First-principles data

TiPt6Ge6 in P6/mmm | HISS | net magnetic moment 0.16 μB per atom
orthorhombic Pt2Ag5Au5 in Pmmm, uniaxial strain ∥ [010]: +1% | MACE-MPA-0 (machine-learned potential) | energy relative to the unstrained cell 0.321 meV/atom | uniaxial stress, positive in tension 0.595 GPa
RbBeAs in P63/mmc | PET-OMAD-S (machine-learned potential) | bulk modulus 41 GPa
rhombohedral CaBiSbB2O7 in R3 | MACE-MPA-0 (machine-learned potential) | formation energy -2.20 eV per atom
tetragonal DyCuNiGe2 in I-4m2 | MACE-MPA-0 (machine-learned potential) | shear modulus (Hill average) 48.98 GPa | Young's modulus (Hill average) 128.3 GPa | elastic constant C11 176.3 GPa | elastic constant C12 62.07 GPa | elastic constant C13 91.73 GPa | elastic constant C33 169.3 GPa
CaCu2O3 in Pmmn | DFT-PBEsol | volume 12.1 Å³ per atom
PdAg3Au3In5 in P3m1 | AM05 | density of states within about 0.4 eV of the Fermi level 0.389 states/eV per atom
orthorhombic Ca2MgCo2 in Immm | DFT-PBEsol | volume 19.9 Å³ per atom
hexagonal ZrPtAl in P-62m, uniaxial strain ∥ [1-100]: -1% | DFT-r2SCAN | mean transverse strain 0.395 %
orthorhombic AlBiS in Cmc21, ε_biax = -3% in the (001) plane, all other strains zero | DFT-HSE06 | density of states within about 0.2 eV of the Fermi level 0.126 states/eV per atom
monoclinic C4O2S4 in P21/c, under an applied pressure of 0.5 GPa | HSE06+D3 | computed smallest direct gap 3.561 eV | hole mass (harmonic mean over directions) 3.599 m_e
trigonal VTiMoS6 in P3m1, constrained to the WTiMoS6 lattice | HSEsol | largest spin moment on one atom 1.116 μB
Ag2Cu3 in R-3m | HSEsol | volume 13.9 Å³ per atom
tetragonal PbGe4SiN8 in I-4, uniaxial strain ∥ [001]: -0.8% | DFT-HSE06 | computed band gap 2.73 eV
tetragonal Rb2VBr5 in I4mm | DFT (LDA) | net magnetic moment 0.25 μB per atom
tetragonal Co4MgIn3 in P4/mmm | PET-OMat-S (machine-learned potential) | formation energy 0.13 eV per atom